DFT results

crystal & space group & system & theory & result \\
\hline
Sr2ZnF6 & #64 & electron transport & HSE06+SOC & max. power factor/τ (T = 300 K) 3.2 ×10¹⁰ W/(m K² s); max. power factor/τ (T = 600 K) 8.8 ×10¹⁰ W/(m K² s); max. power factor/τ (T = 900 K) 15 ×10¹⁰ W/(m K² s) \\
La4N2S3 & #58 & electron transport & HSE06+SOC & highest power factor normalised by the relaxation time at room temperature with a Seebeck coefficient of magnitude no less than 100 microvolts per K 5.0 ×10¹⁰ W/(m K² s) \\